Relaxed structures from a DFT study of Se at the coincidence interface of Cu(111) with Ru(0001)

They can include metastable forms and reference structures, such as a clean host or a free molecule. Learned potentials proposed many of the starting structures, and made any amorphous part.

A periodic cell (Cu90Ru48Se), relaxed in r2SCAN with the first 25 atoms held:
139
Lattice="8.8487 2.1895 0 -6.3205 6.5684 0 0 0 23.3596" pbc="T T T"
Ru 1.865 1.82 19.224
Ru -0.64 2.51 19.224
Ru 6.286 2.876 19.211
Ru 3.736 3.631 19.201
Ru 1.248 4.398 19.211
Ru -1.245 5.075 19.206
Ru 5.706 5.415 19.201
Ru -3.764 5.81 19.211
Ru 3.176 6.228 19.201
Ru -6.305 6.564 19.224
Ru 0.625 6.946 19.206
Ru -1.931 7.631 19.206
Cu 0.414 1.442 21.442
Cu 3.009 1.428 21.478
Cu 5.542 1.465 21.459
Cu 1.751 3.516 21.503
Cu -0.872 3.696 21.478
Cu 6.797 3.752 21.503
Cu 0.398 5.747 21.459
Cu -4.779 5.815 21.503
Cu -2.171 5.871 21.459
Cu 1.633 7.959 21.478
Cu 4.341 3.645 21.597
Cu -3.459 3.742 21.597
Cu 2.886 5.696 21.597
Cu 1.679 0.747 0.171
Cu -2.123 2.932 0.217
Cu 0.391 2.906 0.171
Cu 2.96 2.912 0.219
Cu 5.52 2.905 0.23
Cu 8.014 2.9 0.173
Cu -0.881 5.112 0.185
Cu 1.641 5.064 0.23
Cu -3.398 5.154 0.227
Cu -2.095 7.313 0.185
Cu 0.418 7.266 0.188
Cu 2.927 7.277 0.217
Cu 4.204 5.104 0.276
Cu -0.851 6.572 2.249
Cu -0.855 2.184 2.252
Cu 1.668 2.203 2.252
Cu 4.214 2.199 2.265
Cu 6.751 2.181 2.26
Cu -2.128 4.388 2.264
Cu 0.388 4.373 2.258
Cu 2.932 4.381 2.288
Cu 5.474 4.379 2.287
Cu -5.898 6.576 2.252
Cu -3.377 6.599 2.257
Cu 1.677 6.562 2.267
Cu 4.205 6.584 2.286
Cu 0.413 1.476 4.317
Cu 2.939 1.486 4.319
Cu 5.473 1.47 4.31
Cu -3.381 3.663 4.335
Cu -0.862 3.656 4.32
Cu 1.662 3.668 4.324
Cu 4.202 3.663 4.333
Cu 6.737 3.654 4.325
Cu 0.409 5.848 4.313
Cu -4.635 5.866 4.324
Cu -2.116 5.855 4.308
Cu 2.944 5.856 4.334
Cu 1.689 8.04 4.315
Cu 1.677 0.771 6.386
Cu -2.12 2.918 6.384
Cu 0.401 2.945 6.386
Cu 5.463 2.934 6.376
Cu 8.009 2.939 6.383
Cu 2.919 2.961 6.382
Cu -3.372 5.131 6.381
Cu -0.852 5.13 6.369
Cu 1.681 5.146 6.38
Cu 4.205 5.127 6.397
Cu -2.122 7.327 6.361
Cu 0.43 7.329 6.356
Cu 2.965 7.334 6.38
Cu 4.149 2.248 8.409
Cu 6.733 2.239 8.426
Cu -2.11 4.343 8.394
Cu 0.444 4.421 8.426
Cu -3.402 6.6 8.416
Cu -0.821 6.641 8.358
Cu 1.715 6.641 8.425
Cu -0.85 2.203 8.469
Cu 1.65 2.241 8.468
Cu 2.932 4.437 8.468
Cu 5.45 4.383 8.464
Cu -5.895 6.611 8.467
Cu 4.212 6.582 8.454
Cu 5.372 1.604 10.418
Cu 2.833 1.444 10.498
Cu -0.7 3.642 10.531
Cu -4.708 5.813 10.533
Se -1.961 5.753 10.47
Cu 0.523 6.014 10.453
Cu 1.6 8.182 10.533
Cu 0.408 1.48 10.581
Cu -3.371 3.597 10.555
Cu 1.709 3.743 10.551
Cu 4.121 3.674 10.568
Cu 6.693 3.723 10.55
Cu 2.958 5.926 10.573
Ru 1.472 0.365 12.814
Ru 3.4 2.188 12.825
Ru 0.825 2.875 12.814
Ru 7.819 3.238 12.807
Ru 5.294 4.001 12.827
Ru 2.741 4.684 12.828
Ru -2.327 6.188 12.848
Ru 4.598 6.553 12.835
Ru 2.108 7.235 12.821
Ru -0.377 7.996 12.842
Ru -1.713 3.609 12.855
Ru 0.202 5.401 12.861
Ru 1.9 1.802 14.942
Ru -0.639 2.524 14.937
Ru 6.319 2.892 14.932
Ru 1.265 4.347 14.941
Ru -1.276 5.079 14.944
Ru -3.804 5.813 14.947
Ru 0.635 6.9 14.933
Ru -1.896 7.65 14.928
Ru 2.53 8.728 14.94
Ru 3.791 3.631 14.959
Ru 5.675 5.447 14.964
Ru 3.162 6.172 14.96
Ru 3.365 2.165 17.102
Ru 0.835 2.901 17.098
Ru 7.788 3.256 17.098
Ru -1.687 3.624 17.102
Ru 5.259 3.981 17.117
Ru 2.729 4.729 17.117
Ru 0.202 5.457 17.081
Ru -2.315 6.184 17.08
Ru 4.64 6.548 17.12
Ru -4.844 6.912 17.102
Ru 2.102 7.279 17.099
Ru -0.428 7.999 17.081

A periodic cell (Cu90Ru48Se), relaxed in r2SCAN with the first 25 atoms held:
139
Lattice="8.8487 2.1895 0 -6.3205 6.5684 0 0 0 23.3596" pbc="T T T"
Ru 1.865 1.82 19.224
Ru -0.64 2.51 19.224
Ru 6.286 2.876 19.211
Ru 3.736 3.631 19.201
Ru 1.248 4.398 19.211
Ru -1.245 5.075 19.206
Ru 5.706 5.415 19.201
Ru -3.764 5.81 19.211
Ru 3.176 6.228 19.201
Ru -6.305 6.564 19.224
Ru 0.625 6.946 19.206
Ru -1.931 7.631 19.206
Cu 0.414 1.442 21.442
Cu 3.009 1.428 21.478
Cu 5.542 1.465 21.459
Cu 1.751 3.516 21.503
Cu -0.872 3.696 21.478
Cu 6.797 3.752 21.503
Cu 0.398 5.747 21.459
Cu -4.779 5.815 21.503
Cu -2.171 5.871 21.459
Cu 1.633 7.959 21.478
Cu 4.341 3.645 21.597
Cu -3.459 3.742 21.597
Cu 2.886 5.696 21.597
Cu 1.702 0.72 0.171
Cu -2.102 2.907 0.219
Cu 0.411 2.88 0.173
Cu 2.98 2.884 0.218
Cu 5.542 2.878 0.225
Cu 8.036 2.872 0.17
Cu 1.662 5.035 0.229
Cu -3.375 5.127 0.233
Cu -0.859 5.085 0.189
Cu 0.44 7.238 0.185
Cu 2.95 7.249 0.215
Cu -2.074 7.286 0.186
Cu 4.226 5.077 0.275
Cu -5.854 6.523 2.249
Cu -0.811 6.523 2.249
Cu -0.813 2.129 2.25
Cu 1.71 2.149 2.252
Cu 4.254 2.149 2.264
Cu 6.793 2.129 2.255
Cu -2.084 4.337 2.27
Cu 0.431 4.321 2.26
Cu 2.974 4.33 2.285
Cu 5.517 4.327 2.287
Cu -3.334 6.546 2.265
Cu 1.719 6.51 2.262
Cu 4.248 6.53 2.287
Cu 0.477 1.393 4.32
Cu 3 1.412 4.323
Cu 5.534 1.401 4.308
Cu -3.319 3.587 4.336
Cu -0.798 3.574 4.317
Cu 1.726 3.588 4.318
Cu 4.261 3.592 4.331
Cu 6.801 3.577 4.325
Cu -4.573 5.786 4.329
Cu -2.053 5.782 4.315
Cu 0.47 5.775 4.308
Cu 3.002 5.782 4.333
Cu 1.751 7.965 4.309
Cu 0.501 7.225 6.347
Cu 1.774 0.664 6.395
Cu -2.04 2.828 6.387
Cu 0.489 2.835 6.38
Cu 8.093 2.838 6.39
Cu 3.005 2.861 6.389
Cu 5.534 2.851 6.368
Cu -3.283 5.032 6.389
Cu -0.772 5.017 6.358
Cu 1.754 5.031 6.364
Cu 4.282 5.04 6.397
Cu -2.033 7.23 6.364
Cu 3.045 7.238 6.382
Cu 4.257 2.115 8.419
Cu 6.785 2.114 8.368
Cu -1.998 4.251 8.44
Cu 0.526 4.283 8.423
Cu -3.249 6.465 8.449
Cu -0.747 6.459 8.373
Cu 1.815 6.484 8.37
Cu -0.752 2.104 8.456
Cu 1.766 2.111 8.477
Cu 3.031 4.318 8.471
Cu 5.544 4.285 8.46
Cu -5.756 6.489 8.46
Cu 4.341 6.48 8.463
Cu 0.635 5.753 10.396
Cu -0.896 7.883 10.419
Cu 3.007 1.262 10.526
Cu -0.622 3.546 10.537
Cu 6.73 3.646 10.544
Cu -1.863 5.632 10.471
Cu 0.547 1.403 10.585
Cu -3.227 3.54 10.576
Cu 4.247 3.506 10.554
Cu 1.843 3.576 10.557
Cu -4.406 5.702 10.56
Cu 3.144 5.776 10.557
Se 1.622 8.129 10.6
Ru 1.486 0.367 12.828
Ru 3.373 2.208 12.822
Ru 0.814 2.893 12.816
Ru -1.723 3.648 12.821
Ru 5.285 4.014 12.833
Ru 2.721 4.695 12.829
Ru 0.163 5.424 12.828
Ru -2.362 6.229 12.83
Ru 4.608 6.553 12.828
Ru 2.103 7.255 12.826
Ru -1.035 1.083 12.851
Ru -0.429 8.013 12.88
Ru 1.884 1.813 14.944
Ru -0.648 2.541 14.939
Ru 1.251 4.367 14.934
Ru -1.288 5.091 14.925
Ru -3.811 5.819 14.95
Ru 0.625 6.907 14.93
Ru -1.909 7.657 14.922
Ru 6.308 2.911 14.953
Ru 3.781 3.644 14.955
Ru 5.672 5.457 14.964
Ru 3.158 6.178 14.958
Ru 2.526 8.732 14.952
Ru 3.359 2.171 17.099
Ru 0.83 2.908 17.097
Ru 7.785 3.262 17.103
Ru -1.691 3.631 17.101
Ru 5.252 3.989 17.121
Ru 2.722 4.734 17.117
Ru 0.195 5.462 17.076
Ru -2.32 6.188 17.078
Ru 4.635 6.551 17.123
Ru -4.849 6.917 17.103
Ru 2.097 7.28 17.102
Ru -0.434 8.003 17.085

A periodic cell (Cu90Ru48Se), relaxed in r2SCAN with the first 25 atoms held:
139
Lattice="8.8487 2.1895 0 -6.3205 6.5684 0 0 0 23.3596" pbc="T T T"
Ru 1.865 1.82 19.224
Ru -0.64 2.51 19.224
Ru 6.286 2.876 19.211
Ru 3.736 3.631 19.201
Ru 1.248 4.398 19.211
Ru -1.245 5.075 19.206
Ru 5.706 5.415 19.201
Ru -3.764 5.81 19.211
Ru 3.176 6.228 19.201
Ru -6.305 6.564 19.224
Ru 0.625 6.946 19.206
Ru -1.931 7.631 19.206
Cu 0.414 1.442 21.442
Cu 3.009 1.428 21.478
Cu 5.542 1.465 21.459
Cu 1.751 3.516 21.503
Cu -0.872 3.696 21.478
Cu 6.797 3.752 21.503
Cu 0.398 5.747 21.459
Cu -4.779 5.815 21.503
Cu -2.171 5.871 21.459
Cu 1.633 7.959 21.478
Cu 4.341 3.645 21.597
Cu -3.459 3.742 21.597
Cu 2.886 5.696 21.597
Cu 1.68 0.734 0.173
Cu -2.123 2.919 0.216
Cu 0.391 2.892 0.171
Cu 2.961 2.898 0.218
Cu 5.521 2.89 0.228
Cu 8.016 2.886 0.171
Cu 1.642 5.048 0.229
Cu -3.397 5.14 0.228
Cu -0.88 5.099 0.185
Cu -2.095 7.3 0.186
Cu 0.42 7.251 0.187
Cu 2.929 7.264 0.216
Cu 4.206 5.09 0.275
Cu -0.854 2.155 2.249
Cu -0.85 6.546 2.247
Cu 1.67 2.176 2.252
Cu 4.215 2.174 2.266
Cu 6.754 2.154 2.256
Cu 0.391 4.346 2.258
Cu 5.476 4.349 2.284
Cu -2.123 4.361 2.264
Cu 2.934 4.355 2.286
Cu -5.894 6.549 2.252
Cu 1.681 6.536 2.263
Cu -3.375 6.57 2.259
Cu 4.208 6.557 2.286
Cu 0.414 1.436 4.32
Cu 2.938 1.447 4.318
Cu 5.475 1.432 4.306
Cu -3.376 3.62 4.328
Cu -0.856 3.611 4.317
Cu 1.668 3.626 4.325
Cu 4.203 3.626 4.334
Cu 6.739 3.613 4.325
Cu -4.632 5.826 4.325
Cu -2.114 5.815 4.307
Cu 0.416 5.812 4.303
Cu 2.947 5.817 4.334
Cu 1.691 8.003 4.31
Cu -0.837 5.076 6.341
Cu 1.682 0.717 6.392
Cu -2.111 2.869 6.384
Cu 0.412 2.889 6.394
Cu 2.926 2.902 6.39
Cu 5.464 2.877 6.368
Cu 8.011 2.887 6.389
Cu -3.367 5.08 6.372
Cu 1.681 5.089 6.379
Cu 4.208 5.081 6.391
Cu -2.119 7.276 6.355
Cu 0.43 7.275 6.351
Cu 2.958 7.289 6.371
Cu 4.164 2.163 8.423
Cu 6.723 2.157 8.423
Cu -2.076 4.328 8.373
Cu 5.452 4.311 8.417
Cu 0.429 4.36 8.433
Cu -3.374 6.526 8.43
Cu -0.836 6.541 8.358
Cu 4.209 6.543 8.418
Cu 1.712 6.575 8.415
Cu -0.838 2.138 8.477
Cu 1.669 2.169 8.487
Cu 2.936 4.37 8.465
Cu -5.888 6.548 8.471
Cu 5.351 1.396 10.423
Cu -2.003 5.756 10.396
Cu 0.463 5.923 10.423
Cu 2.881 1.286 10.537
Cu 6.669 3.547 10.527
Cu -0.654 3.654 10.541
Cu -4.692 5.776 10.533
Cu 1.61 8.091 10.52
Cu 0.404 1.438 10.588
Cu 4.115 3.525 10.564
Cu 1.741 3.652 10.552
Cu 2.889 5.881 10.556
Se -3.241 3.529 10.747
Ru 1.477 0.369 12.815
Ru 3.389 2.188 12.831
Ru 0.82 2.878 12.818
Ru 7.823 3.242 12.818
Ru 5.284 3.983 12.85
Ru 2.726 4.686 12.83
Ru 0.189 5.417 12.838
Ru -2.334 6.232 12.837
Ru 4.604 6.56 12.833
Ru 2.112 7.244 12.831
Ru -0.375 8.006 12.834
Ru -1.695 3.634 12.865
Ru 1.895 1.809 14.948
Ru -0.638 2.526 14.948
Ru 6.322 2.901 14.941
Ru 1.264 4.356 14.942
Ru -1.276 5.092 14.93
Ru -3.797 5.822 14.946
Ru 0.635 6.908 14.924
Ru -1.896 7.65 14.924
Ru 2.53 8.733 14.944
Ru 3.789 3.639 14.96
Ru 5.676 5.452 14.978
Ru 3.157 6.175 14.963
Ru 3.366 2.168 17.099
Ru 0.834 2.905 17.099
Ru 7.789 3.257 17.104
Ru -1.685 3.629 17.102
Ru 5.258 3.983 17.12
Ru 2.729 4.732 17.122
Ru 0.202 5.461 17.077
Ru -2.314 6.187 17.084
Ru 4.637 6.553 17.119
Ru -4.843 6.914 17.1
Ru 2.101 7.281 17.099
Ru -0.427 8.002 17.078

A periodic cell (Cu90Ru48Se), relaxed in r2SCAN with the first 25 atoms held:
139
Lattice="8.8487 2.1895 0 -6.3205 6.5684 0 0 0 23.3596" pbc="T T T"
Ru 1.865 1.82 19.224
Ru -0.64 2.51 19.224
Ru 6.286 2.876 19.211
Ru 3.736 3.631 19.201
Ru 1.248 4.398 19.211
Ru -1.245 5.075 19.206
Ru 5.706 5.415 19.201
Ru -3.764 5.81 19.211
Ru 3.176 6.228 19.201
Ru -6.305 6.564 19.224
Ru 0.625 6.946 19.206
Ru -1.931 7.631 19.206
Cu 0.414 1.442 21.442
Cu 3.009 1.428 21.478
Cu 5.542 1.465 21.459
Cu 1.751 3.516 21.503
Cu -0.872 3.696 21.478
Cu 6.797 3.752 21.503
Cu 0.398 5.747 21.459
Cu -4.779 5.815 21.503
Cu -2.171 5.871 21.459
Cu 1.633 7.959 21.478
Cu 4.341 3.645 21.597
Cu -3.459 3.742 21.597
Cu 2.886 5.696 21.597
Cu 1.684 0.751 0.169
Cu -2.117 2.937 0.216
Cu 0.395 2.911 0.174
Cu 2.965 2.917 0.218
Cu 5.526 2.909 0.231
Cu 8.019 2.904 0.172
Cu -0.875 5.116 0.186
Cu 1.646 5.068 0.232
Cu -3.393 5.158 0.225
Cu -2.09 7.318 0.185
Cu 0.423 7.268 0.187
Cu 2.932 7.282 0.217
Cu 4.21 5.107 0.275
Cu -0.842 6.58 2.249
Cu -0.845 2.191 2.254
Cu 1.677 2.209 2.251
Cu 4.222 2.208 2.263
Cu 6.764 2.188 2.258
Cu -2.117 4.395 2.262
Cu 0.399 4.383 2.262
Cu 2.941 4.389 2.288
Cu 5.485 4.386 2.284
Cu -5.887 6.586 2.25
Cu -3.367 6.605 2.255
Cu 1.687 6.572 2.267
Cu 4.216 6.589 2.284
Cu 0.428 1.488 4.324
Cu 2.95 1.496 4.314
Cu 5.49 1.486 4.305
Cu -3.365 3.671 4.332
Cu -0.848 3.668 4.32
Cu 1.677 3.677 4.326
Cu 4.217 3.674 4.329
Cu 6.751 3.665 4.324
Cu -4.621 5.875 4.318
Cu -2.102 5.866 4.307
Cu 0.426 5.863 4.312
Cu 2.957 5.868 4.335
Cu 1.708 8.056 4.318
Cu -2.089 7.348 6.343
Cu 1.698 0.781 6.388
Cu -2.098 2.937 6.389
Cu 0.416 2.966 6.393
Cu 2.941 2.971 6.38
Cu 5.485 2.954 6.38
Cu 8.021 2.962 6.387
Cu -3.347 5.142 6.371
Cu -0.829 5.146 6.361
Cu 4.223 5.135 6.385
Cu 1.695 5.156 6.383
Cu 0.449 7.346 6.354
Cu 2.981 7.349 6.383
Cu 4.183 2.258 8.412
Cu 6.745 2.251 8.435
Cu -2.057 4.388 8.418
Cu 0.448 4.458 8.444
Cu -3.318 6.622 8.376
Cu -0.808 6.637 8.372
Cu 4.255 6.588 8.404
Cu 1.727 6.657 8.422
Cu -0.832 2.23 8.486
Cu 1.672 2.27 8.458
Cu 5.475 4.41 8.466
Cu 2.955 4.457 8.465
Cu -5.887 6.641 8.451
Cu 5.359 1.546 10.429
Cu -1.93 5.842 10.417
Cu 2.898 1.464 10.475
Cu -0.696 3.753 10.535
Cu 0.509 6.028 10.453
Cu 1.583 8.198 10.545
Cu 0.383 1.566 10.585
Cu -3.237 3.61 10.561
Cu 1.732 3.741 10.551
Cu 4.152 3.695 10.561
Cu 6.699 3.713 10.551
Cu 2.964 5.928 10.566
Se -4.485 5.763 10.658
Ru 3.4 2.186 12.828
Ru 0.826 2.881 12.815
Ru 7.809 3.235 12.813
Ru -1.713 3.611 12.832
Ru 5.294 3.989 12.827
Ru 2.736 4.685 12.83
Ru 0.181 5.391 12.834
Ru -4.85 6.925 12.812
Ru -0.386 7.985 12.839
Ru -2.317 6.201 12.865
Ru 4.614 6.537 12.851
Ru 2.079 7.223 12.85
Ru 1.895 1.807 14.937
Ru -0.641 2.522 14.942
Ru 6.315 2.892 14.937
Ru 1.261 4.347 14.946
Ru -1.281 5.074 14.928
Ru 0.632 6.897 14.932
Ru -1.904 7.643 14.925
Ru 2.524 8.727 14.948
Ru 3.789 3.629 14.957
Ru 5.676 5.439 14.957
Ru -3.804 5.811 14.954
Ru 3.156 6.168 14.97
Ru 3.364 2.164 17.103
Ru 0.834 2.899 17.1
Ru 7.786 3.254 17.099
Ru -1.688 3.623 17.101
Ru 5.257 3.981 17.117
Ru 2.727 4.727 17.117
Ru 0.199 5.454 17.077
Ru -2.315 6.182 17.081
Ru 4.64 6.545 17.121
Ru -4.845 6.914 17.101
Ru 2.099 7.278 17.105
Ru -0.431 7.997 17.078

A periodic cell (Cu90Ru48Se), relaxed in r2SCAN with the first 25 atoms held:
139
Lattice="8.8487 2.1895 0 -6.3205 6.5684 0 0 0 23.3596" pbc="T T T"
Ru 1.865 1.82 19.224
Ru -0.64 2.51 19.224
Ru 6.286 2.876 19.211
Ru 3.736 3.631 19.201
Ru 1.248 4.398 19.211
Ru -1.245 5.075 19.206
Ru 5.706 5.415 19.201
Ru -3.764 5.81 19.211
Ru 3.176 6.228 19.201
Ru -6.305 6.564 19.224
Ru 0.625 6.946 19.206
Ru -1.931 7.631 19.206
Cu 0.414 1.442 21.442
Cu 3.009 1.428 21.478
Cu 5.542 1.465 21.459
Cu 1.751 3.516 21.503
Cu -0.872 3.696 21.478
Cu 6.797 3.752 21.503
Cu 0.398 5.747 21.459
Cu -4.779 5.815 21.503
Cu -2.171 5.871 21.459
Cu 1.633 7.959 21.478
Cu 4.341 3.645 21.597
Cu -3.459 3.742 21.597
Cu 2.886 5.696 21.597
Cu 1.687 0.738 0.17
Cu -2.117 2.926 0.215
Cu 0.397 2.897 0.17
Cu 2.967 2.903 0.215
Cu 5.527 2.895 0.228
Cu 8.022 2.892 0.17
Cu -3.39 5.145 0.227
Cu -0.874 5.104 0.187
Cu 1.647 5.056 0.229
Cu -2.088 7.304 0.186
Cu 0.425 7.256 0.187
Cu 2.934 7.268 0.216
Cu 4.211 5.095 0.275
Cu -0.843 2.167 2.249
Cu 1.682 2.186 2.248
Cu -5.883 6.56 2.249
Cu -0.838 6.557 2.249
Cu 4.226 2.183 2.264
Cu 6.766 2.165 2.256
Cu -2.112 4.371 2.266
Cu 0.402 4.356 2.257
Cu 2.943 4.363 2.282
Cu 5.489 4.361 2.282
Cu 1.691 6.547 2.265
Cu -3.365 6.581 2.255
Cu 4.22 6.567 2.282
Cu 5.495 1.45 4.305
Cu 0.433 1.45 4.314
Cu 2.955 1.462 4.314
Cu -3.363 3.636 4.327
Cu -0.84 3.629 4.318
Cu 1.683 3.641 4.323
Cu 4.222 3.643 4.325
Cu 6.758 3.628 4.324
Cu -4.616 5.84 4.323
Cu -2.099 5.833 4.306
Cu 0.429 5.824 4.307
Cu 2.963 5.83 4.326
Cu 1.71 8.018 4.315
Cu 1.708 0.734 6.385
Cu -2.101 2.896 6.374
Cu 0.43 2.911 6.386
Cu 2.959 2.932 6.37
Cu 5.487 2.909 6.372
Cu 8.033 2.906 6.385
Cu -3.344 5.094 6.374
Cu -0.831 5.096 6.354
Cu 1.703 5.112 6.374
Cu 4.23 5.102 6.399
Cu -2.089 7.299 6.351
Cu 0.45 7.29 6.35
Cu 2.989 7.289 6.372
Cu -0.845 2.179 8.43
Cu 1.714 2.213 8.427
Cu 4.19 2.195 8.413
Cu 6.74 2.186 8.409
Cu -2.068 4.33 8.422
Cu 0.456 4.401 8.418
Cu -5.851 6.545 8.427
Cu -3.329 6.538 8.41
Cu -0.815 6.566 8.367
Cu 1.743 6.601 8.421
Cu 2.965 4.403 8.466
Cu 5.478 4.356 8.465
Cu 4.264 6.552 8.467
Cu 5.39 1.447 10.413
Cu -1.992 5.753 10.421
Cu 0.499 5.953 10.429
Cu 2.98 1.33 10.488
Cu 6.629 3.628 10.545
Cu -0.712 3.717 10.506
Cu 1.749 3.77 10.545
Cu -4.507 5.731 10.546
Cu 1.603 8.092 10.497
Cu -3.278 3.584 10.57
Cu 4.14 3.619 10.567
Cu 3.002 5.927 10.574
Se 0.44 1.448 10.785
Ru 3.402 2.195 12.824
Ru 0.825 2.904 12.848
Ru -1.73 3.635 12.824
Ru 5.286 4.001 12.832
Ru 2.739 4.696 12.831
Ru 0.184 5.413 12.832
Ru -2.344 6.21 12.834
Ru 4.609 6.552 12.832
Ru 2.11 7.225 12.823
Ru -0.388 7.999 12.832
Ru 7.791 3.236 12.85
Ru -4.833 6.916 12.85
Ru 1.899 1.808 14.949
Ru -0.647 2.534 14.95
Ru 6.308 2.897 14.944
Ru 1.264 4.362 14.947
Ru -1.278 5.083 14.919
Ru 0.632 6.905 14.919
Ru -1.901 7.648 14.916
Ru 3.787 3.634 14.96
Ru 5.676 5.448 14.963
Ru -3.796 5.809 14.951
Ru 3.161 6.177 14.964
Ru 2.525 8.724 14.95
Ru 3.365 2.166 17.101
Ru 0.834 2.905 17.102
Ru 7.784 3.257 17.103
Ru -1.689 3.629 17.101
Ru 5.256 3.984 17.121
Ru 2.728 4.731 17.12
Ru 0.198 5.46 17.077
Ru -2.313 6.185 17.08
Ru 4.638 6.547 17.122
Ru -4.844 6.912 17.104
Ru 2.097 7.279 17.101
Ru -0.431 7.998 17.079

A periodic cell (Cu90Ru48Se), relaxed in r2SCAN with the first 25 atoms held:
139
Lattice="8.8487 2.1895 0 -6.3205 6.5684 0 0 0 23.3596" pbc="T T T"
Ru 1.865 1.82 19.224
Ru -0.64 2.51 19.224
Ru 6.286 2.876 19.211
Ru 3.736 3.631 19.201
Ru 1.248 4.398 19.211
Ru -1.245 5.075 19.206
Ru 5.706 5.415 19.201
Ru -3.764 5.81 19.211
Ru 3.176 6.228 19.201
Ru -6.305 6.564 19.224
Ru 0.625 6.946 19.206
Ru -1.931 7.631 19.206
Cu 0.414 1.442 21.442
Cu 3.009 1.428 21.478
Cu 5.542 1.465 21.459
Cu 1.751 3.516 21.503
Cu -0.872 3.696 21.478
Cu 6.797 3.752 21.503
Cu 0.398 5.747 21.459
Cu -4.779 5.815 21.503
Cu -2.171 5.871 21.459
Cu 1.633 7.959 21.478
Cu 4.341 3.645 21.597
Cu -3.459 3.742 21.597
Cu 2.886 5.696 21.597
Cu 1.679 0.742 0.172
Cu -2.123 2.926 0.217
Cu 0.39 2.902 0.17
Cu 2.961 2.905 0.215
Cu 5.521 2.897 0.227
Cu 8.015 2.894 0.174
Cu -3.398 5.148 0.226
Cu -0.88 5.106 0.184
Cu 1.641 5.059 0.227
Cu -2.094 7.308 0.184
Cu 0.419 7.259 0.186
Cu 2.928 7.27 0.216
Cu 4.206 5.097 0.272
Cu 1.665 2.193 2.248
Cu -0.854 6.563 2.245
Cu -0.854 2.174 2.251
Cu 4.211 2.189 2.261
Cu 6.75 2.17 2.259
Cu -2.126 4.378 2.259
Cu 0.389 4.366 2.256
Cu 2.931 4.37 2.279
Cu 5.475 4.364 2.282
Cu -5.898 6.564 2.251
Cu -3.378 6.587 2.252
Cu 1.679 6.554 2.265
Cu 4.207 6.57 2.282
Cu 0.411 1.456 4.321
Cu 2.933 1.464 4.304
Cu 5.471 1.459 4.306
Cu -3.369 3.647 4.321
Cu -0.858 3.642 4.314
Cu 4.203 3.649 4.326
Cu 6.742 3.639 4.326
Cu 1.661 3.653 4.317
Cu -4.636 5.847 4.319
Cu -2.118 5.841 4.305
Cu 0.405 5.844 4.301
Cu 2.944 5.843 4.327
Cu 1.687 8.03 4.319
Cu 2.922 2.906 6.34
Cu 1.646 5.139 6.338
Cu 1.677 0.743 6.391
Cu -2.115 2.905 6.387
Cu 0.388 2.916 6.385
Cu 5.476 2.913 6.372
Cu 8.005 2.92 6.403
Cu -3.372 5.112 6.375
Cu -0.86 5.111 6.355
Cu 4.233 5.13 6.351
Cu -2.123 7.304 6.35
Cu 0.419 7.313 6.361
Cu 2.959 7.33 6.381
Cu 4.173 2.161 8.414
Cu -2.108 4.352 8.426
Cu 0.36 4.413 8.442
Cu -3.379 6.566 8.432
Cu -0.856 6.586 8.381
Cu 1.674 6.674 8.442
Cu -0.854 2.185 8.496
Cu 1.621 2.16 8.486
Cu 6.711 2.215 8.453
Se 2.922 4.419 8.518
Cu 5.507 4.373 8.474
Cu -5.899 6.584 8.496
Cu 4.253 6.613 8.476
Cu 5.328 1.489 10.441
Cu -2.047 5.766 10.42
Cu 2.872 1.342 10.536
Cu -0.723 3.688 10.538
Cu 0.426 6.014 10.462
Cu 1.603 8.167 10.55
Cu 0.408 1.477 10.602
Cu -3.302 3.633 10.585
Cu 4.148 3.645 10.632
Cu 1.698 3.705 10.613
Cu 6.676 3.692 10.569
Cu -4.618 5.789 10.555
Cu 2.933 5.969 10.647
Ru 1.474 0.364 12.82
Ru 3.397 2.187 12.831
Ru 0.821 2.877 12.828
Ru 7.817 3.243 12.817
Ru -1.716 3.623 12.838
Ru 5.297 4 12.842
Ru 0.193 5.399 12.839
Ru -2.338 6.208 12.836
Ru 4.608 6.557 12.835
Ru 2.112 7.242 12.838
Ru -0.377 7.996 12.838
Ru 2.742 4.689 12.855
Ru 1.896 1.804 14.944
Ru -0.642 2.527 14.947
Ru 6.32 2.894 14.944
Ru -1.275 5.082 14.923
Ru -3.797 5.816 14.941
Ru 0.634 6.903 14.924
Ru -1.895 7.645 14.923
Ru 2.53 8.73 14.946
Ru 3.793 3.629 14.966
Ru 1.263 4.351 14.95
Ru 5.679 5.447 14.96
Ru 3.163 6.176 14.968
Ru 3.365 2.165 17.101
Ru 0.835 2.901 17.101
Ru 7.789 3.256 17.101
Ru -1.687 3.627 17.1
Ru 5.26 3.983 17.118
Ru 2.73 4.729 17.119
Ru 0.2 5.459 17.078
Ru -2.314 6.184 17.079
Ru 4.641 6.548 17.119
Ru -4.844 6.912 17.101
Ru 2.1 7.28 17.102
Ru -0.428 7.998 17.081
